{"compound": "trigonal S1 Se1 Zn2", "space_group": "P3m1, No. 156", "system": "(0001)-plane biaxial strain: +4.5%, cell clamped out of plane", "method": "DFT-PBEsol", "mean distance to the nearest neighbour [Å]": 2.413, "shortest distance from S to its first shell of neighbours [Å]": 2.356, "longest distance from S to its first shell of neighbours [Å]": 2.447}
{"compound": "trigonal lanthanum yttriate", "space_group": "P3m1, No. 156", "system": "constrained to the LaScO₃ lattice", "method": "DFT-PBE", "mean distance to the nearest neighbour [Å]": 2.295, "mean distance from the Y site to its 4 nearest neighbours [Å]": 2.202}
{"compound": "monoclinic Al1 Ga1 In2 N4", "space_group": "Cm, No. 8", "system": "(001)-plane biaxial strain: +2%, cell clamped out of plane", "method": "DFT-PBE", "mean distance to the nearest neighbour [Å]": 2.018, "shortest distance from Al to its first shell of neighbours [Å]": 1.901, "longest distance from Al to its first shell of neighbours [Å]": 2.021}
{"compound": "Hf4 S4 Se1 Te3", "system": "isolated sheet", "method": "DFT (LDA)", "mean distance to the nearest neighbour [Å]": 2.596, "height between the outermost atoms [Å]": 3.224, "lattice constant a [Å]": 7.349, "mean distance from the Hf site to its 6 nearest neighbours [Å]": 2.649}
{"compound": "monoclinic Co1 Ge1 Pt5 Si2", "space_group": "Pm, No. 6", "system": "(001)-plane biaxial strain: +2%, cell clamped out of plane", "method": "DFT-PBEsol", "mean distance to the nearest neighbour [Å]": 2.412, "shortest distance from Co to its first shell of neighbours [Å]": 2.345, "longest distance from Co to its first shell of neighbours [Å]": 2.408}
{"compound": "trigonal As2 Cd3 I2 Mn1", "space_group": "P3m1, No. 156", "system": "under uniaxial strain of +2% in the [11̄00] direction, other dimensions fixed", "method": "DFT-PBEsol", "mean distance to the nearest neighbour [Å]": 2.622, "shortest distance from As to its first shell of neighbours [Å]": 2.400, "longest distance from As to its first shell of neighbours [Å]": 2.605}
{"compound": "monoclinic Ge1 O4 Si1", "space_group": "P2₁, No. 4", "system": "under uniaxial strain of +3% in the [100] direction, other dimensions fixed", "method": "DFT-PBE", "mean distance to the nearest neighbour [Å]": 1.673, "shortest distance from O to its first shell of neighbours [Å]": 1.624, "longest distance from O to its first shell of neighbours [Å]": 1.768}
{"compound": "ZnSn5O6", "system": "sheet", "method": "DFT-PBEsol", "mean distance to the nearest neighbour [Å]": 2.125, "height between the outermost atoms [Å]": 2.514, "lattice constant a [Å]": 3.969, "lattice constant b [Å]": 10.93, "mean distance from the Zn site to its 4 nearest neighbours [Å]": 1.994}